Simulation summary

HSE12 run on NaHgSe (C2/m), (010) surface, 5.4 Å film finished: electron affinity (EA) = 2.40 eV
r2SCAN meta-GGA run on Na2ThF6 (P-31m), (11-20) surface, 8.4 Å film finished: electron affinity (EA) = 1.61 eV
r2SCAN meta-GGA run on BaV2O6 (010) surface (C2/m), thickness t = 7.5 Å finished: electron affinity (EA) = 3.62 eV
r2SCAN meta-GGA run on CsRbTlBi, (010) surface slab, ≈9-Å-thick layer with the outermost Rb substituted by Na, indices in the ordered crystal's lattice basis finished: electron affinity (EA) = 1.85 eV
r2SCAN meta-GGA run on ordered AlAs0.6Sb0.4 (11-20) surface (R3m), thickness t = 6.2 Å finished: electron affinity (EA) = 4.91 eV
DFT-LDA run on ZrSnSe4 (P21/m), freestanding sheet, 1 ML finished: electron affinity (EA) = 5.39 eV
r²SCAN+D4 run on BeZnS2 (010) surface (Cm), thickness t = 7.2 Å finished: electron affinity (EA) = 2.97 eV
r2SCAN meta-GGA run on AgAlTe2, (010) surface slab, thickness ≈ 9 Å, indexed as {110} in the underlying cubic cell finished: electron affinity (EA) = 3.98 eV